2×1 reconstruction of Si(100) with one OH and one H coadsorbed on each dimer and OH at the same end of every dimer in a row, tricarbonyl(2,3-dimethylbutadiene)ruthenium adsorbed, 1.18 nm² supercell, gas pressure 10 Pa; transition-state theory on ωB97M-V//r2SCAN+rVV10 (remark: not checked against measurements); log10 of the equilibrium fractional coverage by the intact molecule at 250 °C, ignoring reactions: -8.0
amorphous Si3N4 with 4.3 NH2 and 4.3 NH per nm², carrying the product of N-H* + MoO2(acac)2 → N-MoO2(acac)* + Hacac, H2 adsorbed, 2.33 nm² supercell, gas pressure 10 Pa; transition-state theory on ωB97M-V//r2SCAN+rVV10 (remark: not checked against measurements; one patch of a glass that a learned potential made; the precursor's own reaction is doubtful; the reference surface relaxed to a lower form; the slab has a lower form); log10 of the equilibrium fractional coverage by the intact molecule at 250 °C, ignoring reactions: -7.3